Simulation summary

r2SCAN+rVV10 predicts that Rh₁/h-BN monolayer (single adatom) has a distance to the nearest N atom (at its lowest site) of 2.12 Å, a height above the clean surface's outermost atom (at its lowest site) of 2.00 Å, a Bader charge (at its lowest site) of 0.12 e and a magnitude of its Hirshfeld spin moment (at its lowest site) of 0.94 μB.